First-principles data

bond-breaking step that turns adsorbed AlClF2 into adsorbed AlClF plus fluorine adatom on Al/Ir-terminated IrAl(110) / r²SCAN+rVV10//rev-vdW-DF2 (remark: this method puts whole depositions too far uphill) / reaction energy relative to isolated adsorbed species, without coadsorbate interactions: 0.76 eV
loss of one H atom from adsorbed CH3CH(CH3)CH(CH3)CH3 to the surface, forming CH3CH(CH3)C(CH3)CH3* and H*, on Al-terminated RuAl(100) / r²SCAN+rVV10//rev-vdW-DF2 (remark: not checked against measurements) / reaction energy relative to isolated adsorbed species, without coadsorbate interactions: 0.57 eV
SiH2N(C(CH3)(NCH3))(CH3)* → Me-amd* + SiH2* on the Ru(10-11) surface, Me-amd: N,N'-dimethylacetamidinate / rev-vdW-DF2 (remark: not checked against measurements) / reaction energy relative to isolated adsorbed species, without coadsorbate interactions: -0.55 eV
a-SiCN:H with 39 at.% H (modeled as Si36N22C28H54), reaction Si-H + H2O → Si-OH + H2 of one molecule with one Si-H bond, scission of one typical 1.5 Å bond, first shell of attacked Si: 1 H + 1 N + 2 C, of departing H: 1 Si / rev-vdW-DF2 on r²SCAN+rVV10 geometries (remark: the same calculation in r2SCAN+rVV10 missed its lab check on reaction energies; the glass is a bond-switching model) / final-state energy relative to the free reactant molecule and pristine glass (by-product in the gas phase, negative if exoergic): -1.02 eV